{"formula": "AuCd-type PtNb", "case": "shear strain of +1.2% between the [010] and [001] directions", "xc": "OFR2", "density of states within about 0.2 eV of the Fermi level [states/eV per atom]": 0.846, "mean Fermi velocity [10⁵ m/s]": 4.111, "energy relative to the unstrained cell [meV/atom]": 0.537, "shear stress [GPa]": 0.887}
{"formula": "MoMnAs2", "sg": "Pmn21", "case": "ferromagnetic alignment", "xc": "hybrid DFT (HSE06)", "net magnetic moment [μB/atom]": 0.77}